{"compound": "Ca3Ni2O7 (calcium nickel oxide)", "space_group": "Cmc21, no. 36", "method": "DFT-HSE06", "computed energy gap [eV]": 0.40}